Computed values

Compound & Space group & System & Functional & E$_{vac}$ − E$_{CBM}$ [eV] \\
\hline
ordered W$_{0.5}$Mo$_{0.5}$Te$_2$ & Pmma & two-dimensional (2D) nanosheet, 1 layer & rev-vdW-DF2 & 3.89 \\